{"compound": "shorted Hf0.5Zr0.5O2-based FeCAP (Pca21 phase, (111) orientation) with Rh(111) electrodes", "system": "6 cation planes thick, ordered alloy, fcc Rh strained to fit the film, abrupt single-domain model, polarization counted from cubic fluorite, with 1/2 O removed and 1/2 F added for each outermost cation at its top interface, polarized away from the top interface", "method": "LDA on r²SCAN+rVV10 geometries", "remark": "not checked against measurements; includes any change in the interface's reconstruction", "energy change from the stoichiometric interface (relative to O2 and F2 at 0 K, uncorrected) [eV per O replaced]": -0.25}
{"compound": "polar Pca2_1 Hf0.5Zr0.5O2(001) slab between the O faces of two RuO2(100) electrodes shorted together", "system": "8 cation planes thick, ordered alloy, rutile RuO2 strained to fit the film, abrupt single-domain model, polarization counted from cubic fluorite, with 1/2 O removed and 1/2 N added for each outermost cation at its top interface, polarized toward the top interface", "method": "r²SCAN+rVV10", "remark": "not checked against measurements; an electrode reconstructed; an energy is sensitive to spin; the film became distorted at an interface; the reference film became distorted at an interface; includes any change in the interface's reconstruction", "energy change from the stoichiometric interface (relative to O2 and N2 at 0 K, uncorrected) [eV per O replaced]": 3.11}
{"compound": "short-circuited Ru(0001)/Pca2_1-ZrO2(111)/Ru(0001) heterostructure", "system": "6 cation planes thick, hcp Ru strained to fit the film, abrupt single-domain model, polarization counted from cubic fluorite, with 1/2 O removed and 1/2 F added for each outermost cation at its top interface, polarized toward the top interface", "method": "r²SCAN+rVV10", "remark": "not checked against measurements; includes any change in the interface's reconstruction", "energy change from the stoichiometric interface (relative to O2 and F2 at 0 K, uncorrected) [eV per O replaced]": -0.30}